HSE06 hybrid DFT run on AsTeI (Pnma, No. 62) finished: theoretical direct band gap = 1.35 eV
r2SCAN meta-GGA run on Sn2CdMgP4 (I-4, No. 82) finished: theoretical direct band gap = 1.32 eV
HSE06 hybrid DFT run on BSeBr (P21, No. 4) finished: theoretical direct band gap = 3.10 eV
HSE06 hybrid DFT run on WSi2P4 (P63/mmc) finished: theoretical direct band gap = 1.10 eV
HSE06 hybrid DFT run on InLiI2 (P63/mmc, No. 194) finished: theoretical direct band gap = 2.89 eV
HSE06 hybrid DFT run on SnPb2F6 (Pnma, No. 62) finished: theoretical direct band gap = 4.63 eV, theoretical fundamental gap including spin–orbit effects = 4.23 eV
r2SCAN+rVV10 run on WCrHS4 (P3m1, No. 156) finished: theoretical direct band gap = 0.32 eV
HSE06 hybrid DFT run on tellurium dichloride (Pnn2, No. 34) finished: theoretical direct band gap = 1.41 eV
HSE06 hybrid DFT run on lead chlorobromide (P3m1, No. 156) finished: theoretical direct band gap = 3.68 eV
HSE06 hybrid DFT run on ZnMg2F6 (P42/mnm, No. 136) finished: theoretical direct band gap = 8.27 eV
HSE06 hybrid DFT run on Er2Ge2O7 (C2/m) (remark: 4f levels left out) finished: theoretical direct band gap = 5.98 eV
HSE06 hybrid DFT run on KClF2 (R-3m, No. 166) finished: theoretical direct band gap = 5.38 eV, ρ_calc = 1.98 g cm⁻³